Computed values

## rhombohedral YOCl, absolute temperature 600 K
r2SCAN+rVV10 results
median speed of heat-carrying phonons along the lowest-κ direction: 1.8 km s⁻¹
median lifetime of phonons carrying heat along the worst-conducting direction: 31 ps

## SrAl2Sb2 (space group R-3m), holes
HSE06+SOC results
Seebeck coefficient (1e+18 cm⁻³ doping, 300 K): 285 uV/K
Seebeck coefficient (1e+19 cm⁻³ doping, 300 K): 117 uV/K
Seebeck coefficient (1e+20 cm⁻³ doping, 300 K): 36 uV/K

## orthorhombic KYB4H16 (space group No. 63), hole carriers
HSE06+SOC results
Seebeck coefficient (1e+18 cm⁻³ doping, 900 K): 822 uV/K
Seebeck coefficient (1e+19 cm⁻³ doping, 900 K): 624 uV/K
Seebeck coefficient (1e+20 cm⁻³ doping, 900 K): 426 uV/K
Seebeck coefficient (1e+21 cm⁻³ doping, 900 K): 229 uV/K

## orthorhombic Cs2ZnCl4 (cesium zinc chloride) (space group No. 62)
r2SCAN+rVV10 results
root-mean-square displacement of Cs along one axis at 0 K: 0.053 Å
root-mean-square displacement of Zn along one axis at 0 K: 0.052 Å
root-mean-square displacement of Cl along one axis at 0 K: 0.072 Å

## orthorhombic Ba2MnSe3 (barium manganese selenide) (space group No. 62)
r2SCAN+rVV10 results
root-mean-square displacement of barium atoms along a at 298 K: 0.108 Å
u_rms(Ba) along b at 298 K: 0.099 Å
root mean square atomic displacement (Ba, ∥ c, 298 K): 0.106 Å
root-mean-square displacement of manganese atoms along a at 298 K: 0.105 Å
u_rms(Mn) along b at 298 K: 0.103 Å
root mean square atomic displacement (Mn, ∥ c, 298 K): 0.107 Å

## hexagonal CdSe, XPS Se 3d5/2 signal
HSE06 results
core-level-to-VBM binding energy difference: 52.26 eV

## Na2U2SiO8F2 (space group I41/amd)
r2SCAN results
high-frequency edge of the phonon DOS: 1057 cm⁻¹
phonon band centre: 345 cm⁻¹
Debye temperature from the first moment of the phonon density of states: 661 K
largest frequency gap in the phonon band structure: 123 cm⁻¹
zero-point energy: 64.1 meV per atom
specific heat capacity at constant volume cV (T = 298 K): 0.405 J g⁻¹ K⁻¹

## rhombohedral Ba3NiO4 (barium nickel oxide) (space group No. 148)
r2SCAN+U results
root mean square atomic displacement (Ba, ∥ c, 298 K): 0.097 Å
u_rms of Ba perpendicular to c at 298 K: 0.093 Å
root mean square atomic displacement (Ni, ∥ c, 298 K): 0.101 Å
u_rms of Ni perpendicular to c at 298 K: 0.087 Å
root mean square atomic displacement (O, ∥ c, 298 K): 0.129 Å
u_rms of O perpendicular to c at 298 K: 0.102 Å

## monoclinic Ba6Te5Se (space group No. 12), absolute temperature 600 K
r2SCAN+rVV10 results
phonon frequency below which 50% of the heat is carried for a grain size of 100 nm: 46 cm⁻¹
phonon frequency below which 90% of the heat is carried for a grain size of 100 nm: 80 cm⁻¹

## orthorhombic TiPN3 (space group No. 38), absolute temperature 300 K
r2SCAN results
50% thermal conductivity accumulation frequency: 151 cm⁻¹
90% thermal conductivity accumulation frequency: 400 cm⁻¹

## orthorhombic BaCu2Te2 (barium copper telluride) (space group No. 62), absolute temperature 300 K
r2SCAN+rVV10 results
50% thermal conductivity accumulation frequency: 45 cm⁻¹
90% thermal conductivity accumulation frequency: 100 cm⁻¹

## In2AlMoO6 (space group R3), at 600 K
r2SCAN+U results
phonon frequency below which 50% of the heat is carried for a grain size of 100 nm: 81 cm⁻¹
phonon frequency below which 90% of the heat is carried for a grain size of 100 nm: 167 cm⁻¹

## struvite-type KMgAsO4·6H2O, hole carriers
r2SCAN+SOC results
remark: The holes are so heavy that they may hop rather than move in bands, which the calculation assumes
Seebeck coefficient (1e+18 cm⁻³ doping, 600 K): 878 uV/K
Seebeck coefficient (1e+19 cm⁻³ doping, 600 K): 680 uV/K
Seebeck coefficient (1e+20 cm⁻³ doping, 600 K): 482 uV/K
Seebeck coefficient (1e+21 cm⁻³ doping, 600 K): 283 uV/K

## B33 NiHf
PBEsol+SOC results
ħΩ_p: 3.8 eV
root-mean-square Fermi velocity: 0.38 ×10⁶ m/s
density of states at the Fermi level for both spins: 0.58 per eV per atom
λ: 0.38
transport e-ph coupling strength (λtr): 0.37
λtr-weighted median phonon energy: 12 meV

## Ag2GaBO4 (space group I-4)
r2SCAN results
stiffness matrix element C11: 218 GPa
stiffness matrix element C12: 126 GPa
stiffness matrix element C13: 136 GPa
stiffness matrix element C33: 165 GPa
stiffness matrix element C44: 33.5 GPa
stiffness matrix element C66: 36.0 GPa

## trigonal LaAlMoO6 (lanthanum aluminum molybdenum oxide) (space group No. 149)
r2SCAN results
remark: without LO-TO splitting
top zone-centre optical mode: 791 cm⁻¹